Crystal & Space group & System & Functional & Remark & Surface energy [J/m2] \\
\hline
Y$_{3}$GeTe$_{2}$ & Immm & (100) surface, film 8.4 angstroms in thickness & PBEsol & - & 1.1 \\
Co$_{2}$RhSc$_{3}$ & P4/mmm & (101) surface, film 8.9 angstroms in thickness & r2SCAN & doubtful & 2.1 \\